Calculated properties

binary-encounter-Bethe (BEB) theory on Hartree-Fock orbitals with an ωB97M-V threshold run on gaseous SOCl2, name: thionyl chloride (remark: this method missed its lab check) finished: peak total electron-impact ionization cross section = 9.73 Å²